First-principles data

TiSn2PtS8 (space group Cm) by r2SCAN+rVV10 -> mass per unit volume 4.802 g/cm^3, average nearest-neighbor distance ⟨d_NN⟩ 2.450 Å, a 23.68 Å, b-axis length 3.574 Å, cell parameter along the c axis 6.233 Å, β (conventional cell) 104.9 °